Simulation summary

At the PBEsol level, a (110)-oriented CaMoO₄ surface (space group I4₁/amd) (7.8 Å film) shows a CBM depth below vacuum of 4.0 eV.
At the HSE06 level, neutral In on the Te site (In_Te) in In₇Te (space group Fm-3m) (32-atom cell) shows a near-Fermi-level density of states (DOS, window half-width ≈ 0.4 eV) of 0.390 states/eV per atom.
According to r²SCAN, S₅Ta₃ (space group P1) has a lattice parameter a of 5.795 Å, a b lattice parameter of 7.132 Å and a lattice constant c of 7.890 Å.
According to r2SCAN+SOC, the (110) surface of TaIrZn2 (space group F-43m) (13.1 Å film) has a calculated VBM–CBM gap of 0.0 eV.